Task: estimate the r2SCAN meta-GGA result for Si5C4Ge (space group Imm2) (-2.25% biaxial strain in the (001) plane).
Answer: density of states within about 0.2 eV of the Fermi level 0.086 states/eV per atom and mean in-plane stress, positive in tension -8.455 GPa